Calculated properties

Within HSE06, Mg on In's site next to interstitial F in bixbyite In2O3 [Ia-3] (charge -1, spin 1/2, on the In site with 6 O at a mean 2.18 Å, about C1 symmetry) (remark: a lower, rearranged state exists) is found to have a net spin on all the F atoms of 0.05 electrons, a net spin on all the In atoms of -0.01 electrons, a net spin on all the Mg atoms of 0.00 electrons and a net spin on all the O atoms of 0.97 electrons.
Within DD-PBE0 on HSE06 geometries, F on O's site next to Ti on Zr's site in monoclinic ZrO2 [P21/c] (charge 0, spin 1/2, on the O site with 3 Zr at a mean 2.09 Å, about C1 symmetry) is found to have a net spin on all the F atoms of 0.01 electrons, a net spin on all the O atoms of 0.07 electrons, a net spin on all the Ti atoms of 0.90 electrons and a net spin on all the Zr atoms of 0.02 electrons.